Computed values

HSEsol run on Ga5PAs2Sb2 (I-4m2), (100) surface, 8.2 Å film finished: calculated smallest direct gap = 1.164 eV
HSE06 run on orthorhombic TiCrAgS4 (I212121, No. 24), Te atom occupying a S lattice site (next to 1 Ag, 2 Cr and 1 Ti), substituted fraction x = 1/16 (remark: doubtful: it includes the strain energy of another functional's geometry) finished: ΔE_sub = 1.30 eV
PBEsol run on tetragonal MgCaBa6 (I4/mmm, No. 139), (100) face, 9.5 Å thick layer finished: mean nearest-neighbor separation = 3.844 angstrom, film thickness measured between the outermost atomic centers = 6.668 angstrom, separation of the closest pair of atoms = 3.540 angstrom
AM05 run on tetragonal Ni3Co2Si10 (I4/mmm, No. 139), Al atom occupying a Si lattice site (site 3 of 3), 10% Al doping finished: density of states N(E) averaged over approximately EF ± 0.4 eV = 0.207 states/eV per atom
HSE06 run on CaNbVO6 (Cm) (remark: doubtful: the cells may differ in a second way, such as a distortion that only some of them made, so their differences needn't come from the stated change) finished: volume per atom = 13.0 Å³ per atom
r2SCAN run on CdPbAsP (Cc), (010) surface, 8.6 Å film finished: mean nearest-neighbor separation = 2.588 angstrom, film thickness measured between the outermost atomic centers = 7.149 angstrom, separation of the closest pair of atoms = 2.523 angstrom
r2SCAN run on monoclinic Ga4HgSb4Se (Cm, No. 8), Sn atom occupying a Sb lattice site (site 4 of 4), substituted fraction x = 1/12 finished: unit-cell parameter a = 7.515 angstrom, unit cell dimension b = 4.343 angstrom, cell length c = 17.92 angstrom, mean dopant-site bond length (CN = 4) = 2.638 angstrom, change in cell volume per atom = 0.076 %
AM05 run on orthorhombic TiHfGe2O8 (Imm2, No. 44), neutral H in an interstitial position, 24-atom supercell, referenced to the pure elements (remark: doubtful: it includes the strain energy of another functional's geometry) finished: energy of formation = 0.36 eV
HSE06 run on tetragonal GaBa (I4/mmm, No. 139), (100) face, 14.6 Å thick layer finished: density of states N(E) averaged over approximately EF ± 0.2 eV = 0.796 states/eV per atom
MN15 run on monoclinic SnMg3STeSe2 (Cm, No. 8) finished: strong-absorption onset (α = 10 μm⁻¹) = 3.742 eV, reflectance at 589 nm = 22.70 %, refractive index at 589 nm = 2.820, extinction coefficient κ (λ = 589 nm) = 0.000, refractive index at 193 nm = 2.639, extinction coefficient κ (λ = 193 nm) = 2.416
optB88-vdW run on tetragonal Ga2PdRhLa (I-4m2, No. 119), Ag atom occupying a Pd lattice site, substituted fraction x = 1/5 finished: density of states N(E) averaged over approximately EF ± 0.4 eV = 0.696 states/eV per atom
PBEsol run on Ca2Mn3FeC4 (C2) finished: crystal density = 5.186 g/cm^3, mean nearest-neighbor separation = 2.041 angstrom, unit-cell parameter a = 5.957 angstrom, unit cell dimension b = 9.035 angstrom, cell length c = 5.108 angstrom, lattice angle β of the conventional cell = 125.7 degrees
vdW-DF2 run on ZrP2O6F2 (P-3m1), sheet, 3 layers finished: cleaving energy = 0.45 J/m2
HSE06 run on monoclinic Ga3In2P2Sb3 (Cm, No. 8), (010) face, 4.2 Å thick layer finished: mean nearest-neighbor separation = 2.448 angstrom, film thickness measured between the outermost atomic centers = 3.375 angstrom, separation of the closest pair of atoms = 2.296 angstrom
r2SCAN run on CsCl-type ruthenium aluminide, Nb atom occupying an Al lattice site, substituted fraction x = 1/16 finished: unit-cell parameter a = 2.995 angstrom, mean dopant-site bond length (CN = 8) = 2.623 angstrom, change in cell volume per atom = 1.260 %
HISS run on Cs2HgSnTe4 (I-42m), (100) surface, 13.5 Å film (remark: doubtful: it includes the strain energy of another functional's geometry) finished: surface energy γ = 0.15 J/m2